First-principles data

* InNiSn (space group F-43m): BLYP DOS near EF (about ±0.2 eV) 0.453 states/eV per atom, mean carrier speed at the Fermi energy 8.229 10⁵ m/s
* TaV3CN3 (space group #99): DFT (PBEsol) DOS near EF (about ±0.2 eV) 0.726 states/eV per atom, modulus of rigidity (Hill average) 166.1 GPa, polycrystalline Young's modulus (Hill) 426.4 GPa, C11 563.6 GPa, C12 272.9 GPa, C13 187.5 GPa
* TaNb2Cr2Mo (space group #65), +2.4% biaxial strain parallel to (010), zero out-of-plane strain: SCAN DOS near EF (about ±0.2 eV) 0.826 states/eV per atom
* LuCu2In (space group #225), cell parameters taken from LuAu2In: r2SCAN meta-GGA DOS near EF (about ±0.2 eV) 0.374 states/eV per atom, mean carrier speed at the Fermi energy 7.475 10⁵ m/s, unscreened plasma energy averaged over polarisation directions 5.227 eV, direction-averaged ρλ 14.57 10⁻¹⁶ Ω m²
* C16 Zr2Ni (space group I4/mcm), +2.25% uniaxial strain along [110], other dimensions held: AM05 DOS near EF (about ±0.2 eV) 1.110 states/eV per atom
* YScGa2N4 (space group #123): r2SCAN meta-GGA DOS near EF (about ±0.2 eV) 0.090 states/eV per atom
* Ta4Mo3 (space group #191), cell parameters taken from Ta4Cr3: r²SCAN+rVV10 DOS near EF (about ±0.2 eV) 0.865 states/eV per atom
* MgCo2B2 (space group #139): r2SCAN meta-GGA DOS near EF (about ±0.2 eV) 0.230 states/eV per atom, unscreened plasma energy averaged over polarisation directions 3.270 eV, in-plane Drude plasma frequency 3.654 eV, bare c-axis plasma frequency ωp,c 2.319 eV, direction-averaged ρλ 21.01 10⁻¹⁶ Ω m², resistivity–mean free path product in the basal plane 16.95 10⁻¹⁶ Ω m²
* Y2Zr2GeSi (space group P4mm): SOGGA11 DOS near EF (about ±0.2 eV) 0.739 states/eV per atom
* Pt2NiIn (space group #123): HSE06 hybrid DFT DOS near EF (about ±0.2 eV) 0.323 states/eV per atom, spin polarisation near the Fermi level -39.11 %, largest local magnetic moment (spin contribution) 1.143 μB
* HfNiP (space group #187), biaxial ε∥ = +2.4%, (0001) plane: HSE06 hybrid DFT DOS near EF (about ±0.2 eV) 0.439 states/eV per atom, mean carrier speed at the Fermi energy 5.202 10⁵ m/s, elastic strain energy 22.18 meV atom⁻¹, mean in-plane stress (negative in compression) 9.730 GPa
* Zr4IrGa (space group #97): MS-PBEl DOS near EF (about ±0.2 eV) 0.905 states/eV per atom
* Mo4InB2P (space group #187): HSE06 hybrid DFT DOS near EF (about ±0.2 eV) 0.358 states/eV per atom
* delafossite PdCoO2 (space group #166): TM DOS near EF (about ±0.2 eV) 0.136 states/eV per atom
* TiVCSi (space group Pmm2): vdW-DF2 DOS near EF (about ±0.2 eV) 0.719 states/eV per atom
* Ge3Sn6C (space group #160): HSEsol DOS near EF (about ±0.2 eV) 0.105 states/eV per atom